Task: estimate the rev-vdW-DF2 result for NH3 adsorbed on Ru(0001) precovered with 3.1 Me-amd per nm² (1.59 nm² cell, Me-amd: N,N'-dimethylacetamidinate).
Answer: shortest bond from adsorbate N to surface Ru 2.18 Å and longest N-H bond length within the adsorbate 1.03 Å